We ran r²SCAN on Hf4TlInC2 (P-6m2) and found that its interband contribution to ε2 at 3 eV is 12 and its interband contribution to ε2 at 5 eV is 9.0.

We ran r²SCAN on Ag9Zn2In (P4/mmm, No. 123) and found that its interband contribution to ε2 at 0.5 eV is 94, its interband contribution to ε2 at 0.75 eV is 31, its interband contribution to ε2 at 1 eV is 13, its interband contribution to ε2 at 1.25 eV is 6.8, its interband contribution to ε2 at 1.5 eV is 6.0 and its interband contribution to ε2 at 2 eV is 7.4.

When Sr2RhIr3Ge4 (P-4m2) is calculated with r²SCAN, the interband contribution to ε2 at 0.5 eV is 63, the interband contribution to ε2 at 0.75 eV is 53, the interband contribution to ε2 at 1 eV is 38, the interband contribution to ε2 at 1.25 eV is 32, the interband contribution to ε2 at 1.5 eV is 28 and the interband contribution to ε2 at 2 eV is 14.

We ran r²SCAN on UIr2 (Fd-3m, No. 227) and found that its interband contribution to ε2 at 0.5 eV is 60, its interband contribution to ε2 at 0.75 eV is 71, its interband contribution to ε2 at 1 eV is 56, its interband contribution to ε2 at 1.25 eV is 42, its interband contribution to ε2 at 1.5 eV is 49 and its interband contribution to ε2 at 2 eV is 36.